Formula	System	Functional	Remark	Energy relative to the polar form [meV per 5-atom cell]
monolayer In2S3 in the α-In2Se3 structure	in a form with sixfold metals and the middle anion centred (AbCaB), on its own relaxed lattice	DFT-r2SCAN	not checked against measurements	36.98
an α-In2Se3-type monolayer of Ga2S3	at +4% biaxial strain, in a form with sixfold metals and the middle anion moved along a lattice vector, on the polar form's lattice	DFT-PBEsol	not checked against measurements	61.66
2D In2Se3 (monolayer, structure type α-In2Se3)	at +4% biaxial strain, in a form with sixfold metals and the middle anion centred (AbCaB), on the polar form's lattice	DFT (LDA)	not checked against measurements	201.98
monolayer Ga2Se3 in the α-In2Se3 structure	at -4% biaxial strain, in a form with sixfold metals and the middle anion moved along a lattice vector, on the polar form's lattice	DFT-r2SCAN	not checked against measurements	87.54